| Formula | Symmetry | Functional | Elastic constant C13 [GPa] | Elastic constant C33 [GPa] | Elastic constant C44 [GPa] | ħω_p (directional average) [eV] | Basal-plane Drude plasma energy ħω_p [eV] | Drude ħω_p (c-axis component) [eV] |
|---|---|---|---|---|---|---|---|---|
| AlMoNbTi | P4mm, no. 99 | GGA-PBEsol | 118.5 | 222.1 | 78.80 | 3.116 | 3.256 | 2.814 |